Simulation summary

## Si(100)-(2×1):H with one H bonded to each Si of every dimer, band of the Si-Si stretch of Si bonded to three C and Si (mixed with the motion of the slab's own bonds; one mode per cell) at the reacting site after the step Si-H* + SiMe3Cl → Si-SiMe3* + HCl, cell area 1.2 nm²
r2SCAN+rVV10 results
remark: the product may have lower forms
bond length averaged over the stretching bonds: 2.365 angstrom
Cartesian harmonic force constant k coupling the two atoms along their bond: 8.0 eV/Å²

## alpha-cristobalite SiO$_{2}$ (101) surface carrying 4.9 × 10¹⁴ single silanols/cm², band of the Zr-O stretch of O bonded to Hf and Zr (mixed with the skeletal bend at Hf bonded to five O; skeletal bend at Zr bonded to three Cl and two O; one mode per cell) at the reacting site after the step Hf-O-H* + ZrCl4 → Hf-O-ZrCl3* + HCl (earlier: HfCl4 binds at O-H and loses Cl as HCl, then H2O replaces the grafted group's Cl with OH, releasing HCl (three times)), cell area 1.6 nm²
rev-vdW-DF2 results
remark: the product may have lower forms
bond length averaged over the stretching bonds: 1.957 angstrom

## Ge(100)-(2×1) surface made up of H–Ge–Ge–OH dimers with all OH groups on one side of the row, band of the C-C stretch of CH3 bonded to C (mixed with the N-C stretch of CH3 bonded to N; rock of CH3 bonded to C; the lower in wavenumber of 2 such; one mode per cell) at the reacting site after the step O-H* + Hf(NEtMe)4 → O-Hf(NEtMe)3* + HNEtMe, cell area 1.3 nm²
r2SCAN+rVV10 results
remark: the product may have lower forms
bond length averaged over the stretching bonds: 1.525 angstrom
Cartesian harmonic force constant k coupling the two atoms along their bond: 17.5 eV/Å²
participation of the named motion in the band: 22 %

## adsorbate-free Co(0001), band of the symmetric C-H stretch of CH3 bonded to C (one mode per cell) at the reacting site after the step EtSH → SEt* + H* (EtSH dissociates at a bond to H), cell area 0.8 nm²
DFT-PBEsol results
remark: the product may have lower forms
bond length averaged over the stretching bonds: 1.104 angstrom

## NH$_{2}$/NH-terminated β-Si$_{3}$N$_{4}$(0001) (6.0 NH$_{2}$ nm⁻², 6.0 NH nm⁻²), band of the symmetric N-C stretch of CH3 bonded to N (mixed with the rock of CH3 bonded to N; one mode per cell) at the reacting site after the step N-H* + SiMe2(NMe2)2 → N-SiMe2(NMe2)* + HNMe2, cell area 1.5 nm²
rev-vdW-DF2 results
remark: the product may have lower forms
bond length averaged over the stretching bonds: 1.457 angstrom

## hydroxylated monoclinic HfO$_{2}$($\bar{1}$11) with terminal and bridging OH densities of 2.3 and 2.3 nm⁻² respectively, band of the Hf-O stretch of O bonded to C and Hf (mixed with the antisymmetric Hf-O stretch of O bonded to C and two Hf; one mode per cell) at the reacting site after the step O-H* + Hf(OMe)4 → O-Hf(OMe)3* + MeOH, cell area 1.3 nm²
r2SCAN+rVV10 results
remark: the product may have lower forms
bond length averaged over the stretching bonds: 1.936 angstrom
Cartesian harmonic force constant k coupling the two atoms along their bond: 21.4 eV/Å²
participation of the named motion in the band: 35 %